DFT results

PET-OMat-S (machine-learned potential) gives orthorhombic RuNb in Cmmm, no. 65 an E_form of 0.0 eV per atom.